Simulation summary

compound, symmetry, system, method, remark, result
FeB₂ (iron diboride), -, "(10-10) thin film, about 10 Å thick, with Ru for the outermost Fe", PBEsol, -, nearest-neighbor distance averaged over all atoms 1.847 Å; thickness between the outermost atoms 8.056 Å; separation between a replacement atom and the closest atom in the rest of the thin film 2.085 Å
RuNiCuAl₂, "I4mm, tetragonal", "(100) surface plane, 5.9 Å film", r2SCAN, -, nearest-neighbor distance averaged over all atoms 2.443 Å; slab thickness d between the centres of the outermost atoms 4.478 Å; minimum interatomic distance 2.360 Å
Ca₂MgPd₂, "Immm, orthorhombic", "(100) surface plane, 4.3 Å film", r2SCAN, -, nearest-neighbor distance averaged over all atoms 2.684 Å; slab thickness d between the centres of the outermost atoms 3.324 Å; minimum interatomic distance 2.525 Å
RuCo₂Al₃, "P4/mmm, tetragonal", "(110) surface plane, 4.1 Å film", PBEsol, -, nearest-neighbor distance averaged over all atoms 2.442 Å; slab thickness d between the centres of the outermost atoms 2.345 Å; minimum interatomic distance 2.423 Å
HfAgZn, "I4mm, tetragonal", "(100) surface plane, 7.6 Å film", r2SCAN, -, nearest-neighbor distance averaged over all atoms 2.723 Å; slab thickness d between the centres of the outermost atoms 6.518 Å; minimum interatomic distance 2.668 Å
Sr₂CuSi, "R3m, rhombohedral", "(11-20) surface plane, 10.4 Å film", r2SCAN, -, nearest-neighbor distance averaged over all atoms 2.714 Å; slab thickness d between the centres of the outermost atoms 8.658 Å; minimum interatomic distance 2.302 Å
BaMn₃As₃, "P6₃/m, hexagonal", "(0001) surface plane, 8.2 Å film", PBEsol, -, nearest-neighbor distance averaged over all atoms 2.459 Å; slab thickness d between the centres of the outermost atoms 6.339 Å; minimum interatomic distance 2.246 Å
HfMnO₄, "P2/c, monoclinic", "(010) surface plane, 10.3 Å film", HSE06, not the ground state, nearest-neighbor distance averaged over all atoms 1.872 Å; slab thickness d between the centres of the outermost atoms 9.388 Å; minimum interatomic distance 1.797 Å
Mg6S5Se, C2/m, "(010) surface, 11.1 Å film", HSE06, -, nearest-neighbor distance averaged over all atoms 2.492 Å; slab thickness d between the centres of the outermost atoms 9.441 Å; minimum interatomic distance 2.440 Å
Pd₂NiAu, "R-3m, rhombohedral", "(10-10) surface plane, 6.4 Å film", r2SCAN, -, nearest-neighbor distance averaged over all atoms 2.574 Å; slab thickness d between the centres of the outermost atoms 5.946 Å; minimum interatomic distance 2.407 Å
Y₅RhPd₄, "P4/mmm, tetragonal", "(110) surface plane, 4.9 Å film", r2SCAN, -, nearest-neighbor distance averaged over all atoms 2.770 Å; slab thickness d between the centres of the outermost atoms 2.589 Å; minimum interatomic distance 2.717 Å
Ti₂TaRu₃, "Cmmm, orthorhombic", "(010) surface plane, 19.5 Å film", r2SCAN, -, nearest-neighbor distance averaged over all atoms 2.639 Å; slab thickness d between the centres of the outermost atoms 17.76 Å; minimum interatomic distance 2.532 Å